We ran r²SCAN on Zr4In2CO (P-3m1) and found that its L* (CIELAB colour) is 78, its colour parameter a* is -3, its CIELAB b* is 1 and its CIE 1976 a,b chroma is 3.